{"compound": "rhombohedral RbTmS2(10-11)/hexagonal MoTe2(0001) heterostructure, coincidence cell 2", "method": "r²SCAN+rVV10 with HSE06 band edges", "remark": "4f levels left out", "valence offset (film less substrate) [eV]": -0.440, "conduction offset (film less substrate) [eV]": 1.53}
{"compound": "tetragonal CaO2(001)/orthorhombic SrZnO2(100) heterostructure, coincidence cell 2", "method": "r²SCAN+rVV10 with HSE06 band edges", "valence offset (film less substrate) [eV]": -1.54, "conduction offset (film less substrate) [eV]": -0.290}
{"compound": "monoclinic Ba2ZnO3(001)/cubic GaAs(100) heterostructure", "method": "r²SCAN+rVV10 with HSE06 band edges", "valence offset (film less substrate) [eV]": -2.55, "conduction offset (film less substrate) [eV]": 0.609}
{"compound": "cubic TiCoSb(100)/hexagonal CuAlO2(10-10) heterostructure", "method": "r²SCAN+rVV10 with HSE06 band edges", "valence offset (film less substrate) [eV]": 1.61, "conduction offset (film less substrate) [eV]": -0.488}
{"compound": "monoclinic GdNbO4(010)/4H SiC(11-20) heterostructure", "method": "r²SCAN+rVV10 with HSE06 band edges", "remark": "4f levels left out", "valence offset (film less substrate) [eV]": -2.70, "conduction offset (film less substrate) [eV]": -0.653}
{"compound": "Pca21 ZrO2(100) on Pbca HfO2(001), fit 3", "method": "r²SCAN+rVV10 with HSE06 band edges", "valence offset (film less substrate) [eV]": 0.114, "conduction offset (film less substrate) [eV]": -0.395}
{"compound": "cubic SrO(100)/tetragonal Ca3BN3(110) heterostructure", "method": "r²SCAN+rVV10 with HSE06 band edges", "valence offset (film less substrate) [eV]": -2.84, "conduction offset (film less substrate) [eV]": 0.640}
{"compound": "Pm-3m Na3OCl(110) on I-42d CuGaS2(110)", "method": "r²SCAN+rVV10 with HSE06 band edges", "valence offset (film less substrate) [eV]": -0.00500, "conduction offset (film less substrate) [eV]": 1.47}
{"compound": "trigonal Er2O2Se(0001)/tetragonal CuGaS2(101) heterostructure", "method": "r²SCAN+rVV10 with HSE06 band edges", "remark": "4f levels left out", "valence offset (film less substrate) [eV]": 0.261, "conduction offset (film less substrate) [eV]": 1.05}
{"compound": "I4/mcm AgAuF4(110) on Fm-3m KH(110), fit 2", "method": "r²SCAN+rVV10 with HSE06 band edges", "valence offset (film less substrate) [eV]": -1.43, "conduction offset (film less substrate) [eV]": -3.64}
{"compound": "I-42d ZnCN2(110) on P63/mmc GaSe(0001)", "method": "r²SCAN+rVV10 with HSE06 band edges", "valence offset (film less substrate) [eV]": -1.77, "conduction offset (film less substrate) [eV]": 1.36}
{"compound": "orthorhombic Ca2Si(011)/cubic TiPtGe(110) heterostructure", "method": "r²SCAN+rVV10 with HSE06 band edges", "valence offset (film less substrate) [eV]": 0.297, "conduction offset (film less substrate) [eV]": -0.531}
{"compound": "hexagonal BeO(11-20)/cubic Ge(100) heterostructure", "method": "r²SCAN+rVV10 with HSE06 band edges", "valence offset (film less substrate) [eV]": -4.59, "conduction offset (film less substrate) [eV]": 4.34}
{"compound": "cubic TiPtSn(110)/monoclinic Cu2GeS3(010) heterostructure", "method": "r²SCAN+rVV10 with HSE06 band edges", "valence offset (film less substrate) [eV]": 0.427, "conduction offset (film less substrate) [eV]": 0.403}
{"compound": "triclinic HfZrO4(001) [baddeleyite (001)]/rhombohedral BaSnF6(10-10) heterostructure", "method": "r²SCAN+rVV10 with HSE06 band edges", "valence offset (film less substrate) [eV]": 3.62, "conduction offset (film less substrate) [eV]": 1.24}
{"compound": "orthorhombic PbZrO3(001)/tetragonal ZnAl2Te4(100) heterostructure", "method": "r²SCAN+rVV10 with HSE06 band edges", "valence offset (film less substrate) [eV]": 0.327, "conduction offset (film less substrate) [eV]": 1.66}
{"compound": "cubic BaSe(100)/cubic Li2AgSb(100) heterostructure", "method": "r²SCAN+rVV10 with HSE06 band edges", "valence offset (film less substrate) [eV]": -3.00, "conduction offset (film less substrate) [eV]": -0.995}
{"compound": "orthorhombic LaRhO3(001)/cubic AlAs(110) heterostructure", "method": "r²SCAN+rVV10 with HSE06 band edges", "valence offset (film less substrate) [eV]": -0.923, "conduction offset (film less substrate) [eV]": -0.756}
{"compound": "I4/mmm Ba2ZrO4(110) on I41/amd ScVO4(100)", "method": "r²SCAN+rVV10 with HSE06 band edges", "valence offset (film less substrate) [eV]": 1.49, "conduction offset (film less substrate) [eV]": 1.96}
{"compound": "orthorhombic Bi2TeO6(010)/cubic NaCl(100) heterostructure", "method": "r²SCAN+rVV10 with HSE06 band edges", "valence offset (film less substrate) [eV]": 0.805, "conduction offset (film less substrate) [eV]": -2.91}
{"compound": "orthorhombic RuAs2(010)/cubic GaP(110) heterostructure", "method": "r²SCAN+rVV10 with HSE06 band edges", "valence offset (film less substrate) [eV]": -0.373, "conduction offset (film less substrate) [eV]": -1.59}
{"compound": "rhombohedral MgTiO3(01-12)/cubic MgAl2O4(111) heterostructure", "method": "r²SCAN+rVV10 with HSE06 band edges", "valence offset (film less substrate) [eV]": -0.226, "conduction offset (film less substrate) [eV]": -2.23}
{"compound": "cubic PbTiO3(110)/rhombohedral NaInSe2(10-14) heterostructure", "method": "r²SCAN+rVV10 with HSE06 band edges", "valence offset (film less substrate) [eV]": -0.683, "conduction offset (film less substrate) [eV]": 0.242}
{"compound": "F-43m AlAs(110) on Cmc21 ZrGeTe4(010)", "method": "r²SCAN+rVV10 with HSE06 band edges", "valence offset (film less substrate) [eV]": -0.307, "conduction offset (film less substrate) [eV]": 1.03}